HSE06 run on elemental silicon-I, substitutional Mg impurity (MgSi), M_tot = 2 μ_B at q = 0, M_tot = 1 μ_B at q = -1 (remark: the spin is unsure; such energies were too low in their lab check) finished: Eem for electron capture at q = 0 (vertical, if radiative) = 0.53 eV, vertical photoionization energy for electron emission from charge state -1 = 0.80 eV, photon energy of vertical emission on hole capture at charge -1, if radiative = 0.34 eV, vertical absorption energy for exciting a valence band electron to the defect at charge 0 = 0.61 eV
PBEsol ΔSCF on r2SCAN+rVV10 geometries run on clean C54-TiSi2(001), surface Ti atom (bonded to 8 Si, and to F of the adsorbate; 0.1 Å above the adsorbate-free surface's top heavy atom) beside intact adsorbed MoF6, areal coverage of 0.64 per square nanometer (remark: its lab check passed, but had no case like this; the thin slab distorts; the surface is metastable, as it has a lower form; partly dissociated, with a bond stretched by over 18%; at best metastable, as a reacted form is lower; a bond of the surface opens) finished: Ti 2p3/2 chemical shift referenced to the substrate's own Ti 2p3/2 line = 0.81 eV
ωB97X-D3(BJ) run on gaseous AlMe(Me-amd), name: (N,N'-dimethylacetamidinato)(methyl)aluminium finished: ZPVE = 4.575 eV
ωB97M-V//ωB97X-D3(BJ) run on the gas-phase dissociation MoCp(CO)2 → Mo(CO)2 + Cp (remark: not checked against measurements; a ground state's spin is unsure) finished: D_0 = 4.48 eV
LAK on r2SCAN geometries run on amorphous InGaZnO4 of low density (5.53 g/cm³), O atom (bonded to 2 Ga and 1 Zn; 3.86 Å from the defect) at an O vacancy holding two H (charge +2; as one H on metal and a hydroxyl; the missing O was bonded to 1 In, 1 Ga and 1 Zn; nearest metals Zn at 1.9 Å, In at 2.1 Å, Ga at 2.7 Å, Zn at 3.4 Å and Zn at 3.4 Å) (remark: such values missed their lab check; a learned potential made the glass) finished: C_Q (e²qQ/h) of ¹⁷O = 4.70 MHz
GGA-PBEsol run on Ag monomer on Ru(0001) (remark: the same calculation in r2SCAN+rVV10 missed its lab check on metal adatoms) finished: adsorption energy relative to the free atom (negative = bound) = -2.955 eV
a collision-limit estimate on r2SCAN-D4//PBE0-D3(BJ) run on gas-phase reaction TeMe2 → TeMe + Me (remark: not checked against measurements; spin-orbit coupling is treated only roughly) finished: log₁₀ of the upper-bound high-pressure-limit rate coefficient in s⁻¹ at 200 °C = -4.5, log₁₀ of the upper-bound high-pressure-limit rate coefficient in s⁻¹ at 300 °C = -0.7, log₁₀ of the upper-bound high-pressure-limit rate coefficient in s⁻¹ at 400 °C = 2.0
GGA-PBEsol run on tetragonal (P42/nmc) ZrO2 with La on 12.5% of the cation sites and compensating vacancies on 3.12% of the O sites, with the dopants filling adjacent cation planes in turn, normal to the polar phase's b axis, stress-free, Zr28La4O62 cell (remark: not checked against measurements; the tetragonal cell is distorted, and is tetragonal only on average) finished: shortest edge length of the pseudo-cubic unit cell = 5.147 angstrom, intermediate pseudocubic lattice parameter = 5.166 angstrom, longest pseudocubic lattice parameter = 5.188 angstrom
r2SCAN+rVV10 run on amorphous MoO3 with 4.1 × 10¹⁴ OH/cm² (model of Mo native oxide), reaction Ru(dmpd)2 → C14H21Ru* + H* (by C-H scission; Ru(dmpd)2 = bis(2,4-dimethylpentadienyl)ruthenium), cell footprint 1.46 nm² (remark: this method missed its lab check on barriers; a structure isn't fully relaxed; from a constrained structure, not a true saddle; includes a surface proton's move; its electronic state is in doubt; one patch of a glass that a learned potential made) finished: activation energy from the adsorbed state = 1.89 eV
transition-state theory on rev-vdW-DF2//r2SCAN+rVV10 (no better than guessing on published processes) run on bare molybdenum(110) versus amorphous SiO2, OH coverage 4.1 nm⁻², initial uptake of MoOCl4 after the inhibitor butanal (100 Pa; a full layer wherever it stays), p_precursor = 10 Pa (remark: this method missed its lab check on sticking probabilities; first steps on ideal surfaces, not a film's selectivity; one patch of a glass that a learned potential made; the limits are for a further step that takes 1 s or no time; the slab has a lower form; this approach missed its lab check on selectivity; uptake on Mo(110) is rough) finished: lower limit of log10 of the uptake-rate ratio Mo(110)/SiO2 at 250 °C = -9.7, lower limit of log10 of the uptake-rate ratio Mo(110)/SiO2 at 400 °C = -7.7, lower limit of log10 of the uptake-rate ratio Mo(110)/SiO2 at 550 °C = -7.3, upper bound of log_10(r_Mo(110)/r_SiO2), r = uptake rate, at 250 °C = 2.3, upper bound of log_10(r_Mo(110)/r_SiO2), r = uptake rate, at 400 °C = -6.1, upper bound of log_10(r_Mo(110)/r_SiO2), r = uptake rate, at 550 °C = -4.9
PBE0-D3(BJ)//ωB97X-D3(BJ) run on gas-phase ion-pair formation e⁻ + Hf(SMe)4 → Hf(SMe)3⁺ (rearranged) + SMe⁻ + e⁻ (remark: not checked against measurements) finished: thermodynamic threshold energy at 0 K = 8.44 eV
r²SCAN run on W (Pm-3n), Al migration by the vacancy mechanism, on W's site, paired with a vacancy of W (remark: this method missed its lab check on differences between solutes) finished: intrinsic diffusion activation energy (equilibrium vacancies) = 6.57 eV, diffusion activation energy at constant vacancy concentration = 2.81 eV
ωB97X-D3(BJ) run on the transition state of the gas-phase oxidative addition RhCl(PF3)2 + NH3 → RhH(NH2)Cl(PF3)2, singlet path finished: unsigned imaginary frequency νi = 878 cm-1, net charge of the first reactant fragment from Hirshfeld population analysis = 0.08 e
rev-vdW-DF2//r2SCAN+rVV10 run on hydroxylated rutile SnO2(110), with 4.7 terminal OH and 4.7 bridging OH per nm², reaction OH* + MeSO3H → O3SMe* + H2O (surface group's replacement), 1.29 nm² cell (remark: not checked against measurements; sensitive to the slab's thickness) finished: activation energy from an intermediate = 0.58 eV, transition state energy with respect to the isolated reactants = -0.25 eV, backward barrier from the adsorbed products = 0.81 eV, Ea,overall incl. desorption (largest energy increase from any state to a later one) = 0.58 eV
HSE06 on r2SCAN geometries run on amorphous indium gallium zinc oxide with an atomic ratio of In:Ga:Zn = 1:1:4, O atom (bonded to 1 In, 1 Ga and 1 Zn at 1.82 to 2.08 Å), quenched, defect-free, sample ID 4 (remark: such values missed their lab check; a learned potential made the glass) finished: C_Q (e²qQ/h) of ¹⁷O = 5.33 MHz
transition-state theory on rev-vdW-DF2//r2SCAN+rVV10 run on α-cristobalite SiO2(101) at a coverage of 4.9 Cl nm⁻², reaction Cl* + BuSH → SBu* + HCl (BuSH = butanethiol), 10 Pa gas pressure, 1.63 nm² cell (remark: this method missed its lab check on sticking probabilities) finished: Arrhenius activation energy of the reaction from the adsorbed state at 250 °C = 1.35 eV, log k (base 10, k in s⁻¹) for the surface reaction from the adsorbed state at 250 °C = -1.6, log kb (base 10, backward reaction, s⁻¹) at 250 °C = 0.7, log10 of the probability of reaction per gas-surface collision at 250 °C = -15.9